{"compound": "Si1 Ti1", "space_group": "Pnma", "method": "PBEsol + defect scattering theory", "remark": "not checked against measurements; this defect holds the excess only below a site fraction of about 6e-11 at 400 °C; only the initial slope, as a whole at.% may add far less", "off-stoichiometry residual resistivity coefficient per at.% Ti excess, for Ti-rich material with V_Si vacancies at low defect concentration [uOhm cm]": 252, "off-stoichiometry residual resistivity coefficient per at.% Si excess, for Si-rich material with V_Ti vacancies at low defect concentration [uOhm cm]": 210}